Formula	System	Method	Remark	Fermi contact coupling A_iso of ¹⁷O [MHz]	Principal ¹⁷O HFCC (smallest in magnitude) [MHz]	Oxygen-17 principal hyperfine parameter A of intermediate magnitude [MHz]	Principal ¹⁷O hyperfine coupling constant of largest magnitude [MHz]
amorphous InGaZnO4 of low density (4.75 g/cm³)	O atom (neighbours Ga at 1.83 Å (which has 4 O), Zn at 1.96 Å (4 O), In at 2.11 Å (3 O); 1.76 Å from the defect) at an O vacancy (charge +1; the missing O was bonded to 1 In, 1 Ga and 2 Zn; nearest metals Zn at 2.1 Å, Ga at 2.2 Å, In at 2.4 Å, Zn at 2.9 Å and Zn at 2.9 Å)	HSE06 on r²SCAN geometries	not checked against measurements; a learned potential made the glass; this form is never the stable one in HSE06	-75.4	-63.6	-64.3	-98.3